With DFT-PBEsol, we obtain for LaYNb₂O₈ in C2 a mean separation ⟨d⟩ between lanthanum and its 8 closest neighbors of 2.455 angstrom and a mean separation ⟨d⟩ between yttrium and its 8 closest neighbors of 2.371 angstrom.